Crystal  Case  Functional  Length of the newly formed Ge–I bond in the product [Å]
Ge(100)-(2×1), with one H on each dimer atom  etch step (*Ge)2(*GeH)Ge• + CF3I(g) → (*Ge)2(*GeH)GeI + CF3(g) (the dangling bond taking I from CF3I), 1.28 nm² cell  r2SCAN+rVV10  2.56